Calculated properties

HSE06 on r2SCAN geometries gives an In atom (bonded to 5 O and 1 H; to 6 O without the defect; 2.24 Å from the defect) at an O vacancy holding two H (charge +2; as one H on metal and a hydroxyl; the missing O was bonded to 3 In and 1 Ga; nearest metals In at 2.1 Å, In at 2.2 Å, Ga at 2.4 Å, In at 2.4 Å and Ga at 3.7 Å) in In-Ga-Zn oxide (amorphous, 3:2:1 metal atomic ratio) (remark: such values missed their lab check, which had only other elements; a learned potential made the glass) a ¹¹⁵In NMR quadrupolar coupling parameter C_Q of 297 MHz.
HSE06 ΔSCF on r2SCAN+rVV10 geometries gives an F atom (bonded to C; accepting an H bond from O; one of 2 alike) of intact adsorbed CF2 on hydroxylated (111)-oriented MgO slab with 13.1 bridged OH groups per nm² (surface coverage 1.09 nm⁻²) (remark: its lab check passed, but had no case like this; at best metastable, as a reacted form is lower) a F 1s core ionization energy (relative to the vacuum level of the surface with no adsorbate, calibrated using one experimental peak) of 688.81 eV.
r2SCAN+rVV10 gives an α-In2Se3-type monolayer of In2Te3 (uniform polarization reversal at fixed lattice, starting with the fourfold metal below and sixfold above, s is the path length over all atoms) (remark: not checked against measurements) an electrostatic potential difference at s = 0.29 Å (top vacuum minus bottom vacuum) of -1.01 V, an electrostatic potential difference at s = 0.59 Å (top vacuum minus bottom vacuum) of -0.97 V, an electrostatic potential difference at s = 0.88 Å (top vacuum minus bottom vacuum) of -0.93 V, an electrostatic potential difference at s = 1.19 Å (top vacuum minus bottom vacuum) of -0.86 V, an electrostatic potential difference at s = 1.49 Å (top vacuum minus bottom vacuum) of -0.76 V and an electrostatic potential difference at s = 1.8 Å (top vacuum minus bottom vacuum) of -0.64 V.
LDA on r2SCAN+rVV10 geometries predicts that a ferroelectric Pca2_1 ZrO2(001) film sandwiched between Ta(110) electrodes under short-circuit conditions (8 cation monolayers, bcc tantalum epitaxially strained to the film, atomically sharp interfaces, single domain, P measured from cubic fluorite) (remark: not checked against measurements) has an out-of-plane electric field in the film (negative when opposite to the polarization) of 2.4 MV/cm.
PBEsol ΔSCF on r2SCAN geometries predicts that Zr incorporated on the Hf sublattice neighboring W incorporated on the Hf sublattice in monoclinic hafnia (charge +2, atom: Zr with 7 O at 2.04 to 2.28 Å, part of the defect) (remark: such values missed their lab check, which had only other elements) has a ΔE_B(Zr 3d) relative to Zr_Hf (q = 0) of 0.46 eV.
r2SCAN+rVV10 predicts that one HCl molecule in amorphous TiSi2O6 (at one cell's lowest site, centred 2.75 Å from the nearest atom of the undisturbed glass, closest contact H to O 1.65 Å, at rest) (remark: a learned potential made the glass; bonds of the glass change; for the intact gas, which may also react with the glass) has a highest harmonic frequency of the guest (host atoms fixed) of 2240 cm^-1, a 2nd highest guest harmonic frequency in the frozen-host approximation of 670 cm^-1, a guest harm. vib. freq. (3rd highest, glass fixed) of 650 cm^-1, a 4th largest harmonic wavenumber of the guest species with the host immobilized of 150 cm^-1, a 5th largest harmonic wavenumber of the guest species with the host immobilized of 110 cm^-1 and a 6th largest harmonic wavenumber of the guest species with the host immobilized of 80 cm^-1.
optB88-vdW//rev-vdW-DF2 gives the reaction Rh(cyclo[CCH2CH2CHCHCH2CH2CH])(Cp)* → Rh(Cp)* + cyclo[CCH2CH2CHCHCH2CH2CH]* on Rh(100) (remark: this method puts whole depositions too far uphill; an adsorbate's ring lies on the surface, and has nearly left its metal) a ΔE of reaction with adsorbates at infinite separation of -0.04 eV.
hybrid DFT (HSE06) predicts that an interstitial Li atom neighboring Ca incorporated on the Ga sublattice in gallium(III) nitride (charge +1, spin 1/2, about Cs symmetry, nucleus: Ca with 5 N at 2.17 to 2.88 Å and 1 Li at 2.47 Å, part of the defect, 2.17 Å from the atom with the most spin) (remark: the isotropic part lacks core polarization) has a smallest-magnitude principal value of the ⁴³Ca hyperfine tensor of -11.3 MHz, a ⁴³Ca principal hyperfine constant A_2 (middle in magnitude) of -11.4 MHz and a largest-magnitude principal value of the ⁴³Ca hyperfine tensor of -37.7 MHz.
r2SCAN ΔSCF on r2SCAN+rVV10 geometries predicts that a surface Ir atom (bonded to O and 9 Ir, and to Ga of the adsorbate; 1.2 Å below the adsorbate-free surface's top heavy atom; one of 2 alike) beside reacted GaCl3 (split into Cl2Ga (on Ir) and Cl (on Ir)) on Ir(111) with one fcc-bound O atom per four top-layer Ir atoms (2×2 periodicity) (surface coverage 0.98 nm⁻²) (remark: its lab check passed, but had no case like this; other products may be lower) has a binding energy of the Ir 4f7/2 photoemission line (zero at the Fermi level, calibrated using one measured line) of 60.65 eV, an Ir 4f7/2 binding energy shift relative to the substrate peak of -0.16 eV, an initial-state contribution to the substrate-referenced iridium 4f7/2 binding-energy shift of -0.29 eV and a final-state contribution to the Ir 4f7/2 core-level shift relative to the substrate peak of 0.13 eV.
r2SCAN+rVV10 gives the reaction O-H* + TiBr4 → O-TiBr3* + HBr (first ligand exchange) on hydroxylated anatase TiO2(001) (4.7 terminal OH nm⁻²) (surface supercell of 1.28 nm²) (remark: not checked against measurements) a reaction energy with both reactants and products at infinite separation of -0.03 eV, an energy of reaction from isolated reactants to isolated products, at the best site identified of -0.45 eV, an E(adsorbed products) − E(separated reactants), before desorption of -0.24 eV and a ΔE_des of the gaseous product of 0.22 eV.
DFT (r2SCAN) predicts that the metal with the most spin at an O vacancy (charge +1) in a-In-Ga-O (cation ratio In:Ga = 1:2) (remark: not checked against measurements; a learned potential made the glass; this method's Ga and In couplings were 30 to 70% too small in two measured radicals; the isotropic part lacks core polarization; such forms are almost never the stable ones; some sites may ionize in a larger cell) has an isotropic hyperfine coupling constant of ¹¹⁵In, mean over 7 sites where the atom is In of 3570 MHz, a ¹¹⁵In isotropic hyperfine parameter a_iso (lower end of the range over 7 sites where that metal is In) of 1585 MHz, a maximum isotropic ¹¹⁵In hyperfine coupling constant among 7 sites where that atom is In of 6219 MHz, a 1σ dispersion of A_iso(¹¹⁵In) among 7 sites where that is In of 1629 MHz, an average isotropic hyperfine coupling of gallium-69 over 21 sites where that is Ga of 1796 MHz and a lowest isotropic ⁶⁹Ga hyperfine coupling constant among 21 sites where that is Ga of 799 MHz.
PBEsol ΔSCF on r2SCAN geometries gives an N atom (bonded to 5 Ti at 2.09 to 2.21 Å and 1 Hf at 2.16 Å; 3.0 Å from the defect's centre; in the electrode's outer plane) at F on N's site (in the electrode's outer plane) in a stack of TiN(001)/monoclinic HfO2(010)/TiN(001) capacitor (remark: atoms' shifts narrowly missed their lab check; one small model of the interface; the stack has a lower, rebuilt form) a N 1s CEBE (zero at E_F, scale calibrated to one measured line) of 397.58 eV, a N 1s XPS chemical shift from the mean line of the electrode interior in the defect-free stack of 0.32 eV, an initial-state part of ΔE_B(N 1s) w.r.t. the mean E_B of interior electrode sites with the defect absent of 0.17 eV and a final-state shift ΔE_final(N 1s) from the defect-free electrode-interior average of 0.15 eV.
LAK on r2SCAN geometries gives cubic In2O3 (Ia-3) doped with 1.9×10²¹ cm⁻³ P (6.25% of the In sites) (dopants: neutral and periodic, site neighbors: 6 O, lattice: undoped r2SCAN, site symmetry: 2, SOC: off) (remark: not checked against measurements; the host is distorted throughout the cell; the valence band edge is ill-defined) a calculated average energy of the dopant-induced band in the gap above E_v of 0.25 eV, a calculated lowest energy of the dopant-induced band in the gap, referenced to the top of the valence band of 0.14 eV, a calculated upper edge of the in-gap impurity band relative to the VBM of 0.39 eV, an in-gap impurity band filling of 100 %, a P contribution to the impurity band in the band gap of 0.0 % and a weight of the in-gap impurity band on the neighbors of P of 68 %.
hybrid DFT (HSE06) predicts that the In self-interstitial in indium(III) phosphide (lowest formation energy configuration for each q) has an elastic dipole P at charge +3, Fermi level at the valence band maximum, with P_ij = P δ_ij (positive for expansion of the host) of 14.6 eV.
DFT (r2SCAN) predicts that a vacant O site neighboring Al incorporated on the Y sublattice in cubic yttria (defect charge 0, Y site with CN = 6, host d(Y–O) = 2.25–2.33 Å) has a Bader charge on a single O atom at 3.4 Å from the defect centre of -1.48 e, a Bader charge on a single O atom at 3.5 Å from the defect centre of -1.48 e, a Bader charge on a single Y atom at 3.6 Å from the defect centre of 2.20 e, a Bader charge on a single O atom at 3.6 Å from the defect centre of -1.48 e, a Bader charge on a single Y atom at 3.7 Å from the defect centre of 2.21 e and a Bader charge on a single Y atom at 3.8 Å from the defect centre of 2.20 e.
HSE06-D3(BJ)//r2SCAN+rVV10 with a ωB97M-V cluster correction gives the etch step H(g) → H (on its neighbour Si), with the surface's Si-Si parted (the first reaction of H• near the Si-Si back bond of (*Ge)(*GeCl)(*Si)SiCl) on (100)-(2×1) Si0.5Ge0.5 with one Cl on each dimer atom (cell area 1.22 nm²) (remark: not checked against measurements; one random arrangement of the alloy) an E_ads of the reactant prior to reaction (more negative = stronger binding) of -0.02 eV and a reaction energy with the separated reactants as the zero of energy of -0.96 eV.